PBEsol gives 2H delafossite copper aluminum oxide a softest optical mode frequency at q = 0 (negative if unstable) of 73.00 cm^-1.

SCAN gives InGaSbAs (#160) (remark: doubtful: it includes the strain energy of another functional's geometry) a ΔH_f of -0.15 eV per atom.

MACE-MPA-0 (machine-learned potential) predicts that Sc3AlO6 (Cm) has a softest optical mode frequency at q = 0 (negative if unstable) of -59.16 cm^-1.

PBE gives WMoGe2Si2 (#8) ((010)-plane biaxial strain: -2%) a lattice parameter a of 8.541 Å, a length of lattice vector b of 3.320 Å, a c-axis length of 12.49 Å, a mass density of 9.447 g/cm3, an avg. NN distance r_NN of 2.602 Å and a shortest Mo nearest-neighbour distance of 2.584 Å.